DFT results

Calculations on YInTeO6 in No. 163 with r²SCAN yield a ratio of bulk modulus to shear modulus of 2.08, a longitudinal wave velocity of 6.38 km s⁻¹, a shear-wave speed c_s of 3.45 km s⁻¹, an average sound speed v_avg of 3.85 km s⁻¹, a Debye temperature θ_D of 486 K and a minimum lattice contribution to the thermal conductivity of 1.3 W/(m·K).